gaseous SiMe3(CH2Ph), name: (benzyl)trimethylsilane by G0W0@ωB97X-D3(BJ)//ωB97X-D3(BJ) (remark: not checked against measurements) => binding energy of occupied level 16 counted down from the HOMO, degenerate levels counted once 21.5 eV, binding energy of occupied level 17 counted down from the HOMO, degenerate levels counted once 22.0 eV, binding energy of occupied level 18 counted down from the HOMO, degenerate levels counted once 22.9 eV, binding energy of occupied level 19 counted down from the HOMO, degenerate levels counted once 23.3 eV, binding energy of occupied level 20 counted down from the HOMO, degenerate levels counted once 24.0 eV, binding energy of occupied level 21 counted down from the HOMO, degenerate levels counted once 26.3 eV